Computed values

When an adsorbed H atom on the Al-terminated Al₃Ta(110) surface precovered with 10.0 C atoms/nm² (slab cell with a surface area of 1.4 nm²) is calculated with rev-vdW-DF2 (remark: the surface itself rearranges; the layer rearranges into a lower form than its reference; may include a further rebuilding of the surface), the change in surface work function after adsorption is -0.08 eV and the top harmonic vibrational frequency of the adsorbed species is 1214 cm-1.